First-principles data

Compound	Space group	System	Functional	Remark	Result
clean TiN(100) with adsorbed HI	-	coverage 0.86 per nm², intact	r²SCAN+rVV10	the program warned about an electronic state; at best metastable, as a reacted form is lower in r2SCAN+rVV10	substrate deformation energy E_def,sub 0.01 eV; adsorbate strain energy (distortion/interaction analysis) 0.01 eV; interaction energy (E_int) of the distorted fragments, adsorbate and surface -0.45 eV; nonlocal dispersion contribution to the adsorption energy -0.21 eV; zero-point vibrational energy difference upon adsorption 0.03 eV; ω_max of the adsorbate (harmonic) 2135 cm-1
Si2H6* → SiH3SiH2* + H* on the Si-terminated tetragonal WSi2(112) surface	-	-	RPBE//rev-vdW-DF2	-	ETS relative to the gas-phase reactant 0.61 eV
amorphous phase of In-Ga-Zn-O with 3:2:1 cation stoichiometry	-	O vacancy (charge +1; the missing O was bonded to 3 In; nearest metals In at 2.1 Å, In at 2.2 Å, In at 2.3 Å, Ga at 3.0 Å and Ga at 3.4 Å)	r²SCAN	not checked against measurements; a learned potential made the glass; it may ionize in a larger cell; this form is never the stable one in HSE06	square root of the second central moment of the full EPR spectrum due to In, Ga and H hyperfine interactions 258.7 mT; rms EPR linewidth ΔB_rms (whole pattern, In, Ga and H hyperfine structure, top-contributing nucleus left out) 42.1 mT; normalized participation ratio of the spin density (~170-atom cell) 0.061
amorphous form of InGaZnO4	-	O atom (bonded to 1 In, 1 Ga and 2 Zn; 3.91 Å from the defect) at interstitial H (charge -1; as a hydroxyl; nearest metals Ga at 2.2 Å, Zn at 2.3 Å, Ga at 2.7 Å, Ga at 2.7 Å and In at 3.0 Å)	LAK on r²SCAN geometries	such values missed their lab check; a learned potential made the glass; metals trap two of the electrons, and in HSE06 such forms are almost never as stable as charge +1	C_Q(¹⁷O) -2.33 MHz
polar orthorhombic (Pca21) HfO2 with Zr on 50% of the cation sites, with the dopants filling adjacent cation planes in turn, normal to the polar phase's c axis	-	stress-free, Hf16Zr16O64 cell	r²SCAN+rVV10	-	V per cation 33.49 Å^3; ⟨δ_polar⟩ of the anions from fluorite sites 0.288 Å
HfCo3B2	P6/mmm, hexagonal	r2SCAN structure	r²SCAN + Boltzmann transport with a constant relaxation time	this method missed its lab check on Hall coefficients for a constant mean free path; the lattice has imaginary phonons at 295 K in one or more functionals; so anisotropic that a polycrystal's value can lie far from the mean	ordinary low-field Hall coefficient RH for B ∥ a at 295 K (negative for electrons) 1.09 ×10⁻¹⁰ m³/C; low-field ordinary Hall coeff. (295 K, B ∥ c, n-type negative) -1.75 ×10⁻¹⁰ m³/C; ordinary ⟨RH⟩ (295 K, B → 0, orientation average) 0.142 ×10⁻¹⁰ m³/C
gold	Fm-3m, cubic	interstitial hydrogen atom, under 1 bar of H2, if no compound forms	RPBE on rescaled r²SCAN geometries	-	base-10 logarithm of the solid solubility of hydrogen at 100 °C in atoms per matrix atom -16.2; base-10 logarithm of the solid solubility of hydrogen at 400 °C in atoms per matrix atom -10.1; base-10 logarithm of the solid solubility of hydrogen at 800 °C in atoms per matrix atom -7.1
titanium disilicide	Fddd, orthorhombic	interstitial chlorine atom, with a the shortest axis and c the longest	r²SCAN	a host atom left its site as it relaxed	point-defect relaxation volume from a 192-site supercell calculation 24.1 Å^3; d_min(defect–Ti) 2.29 Å; Bader charge on the Cl point-defect atom -0.92 e